## GaB5As6 [Cm]
MACE-MPA-0 (machine-learned potential) results
volume: 15.2 Å³ per atom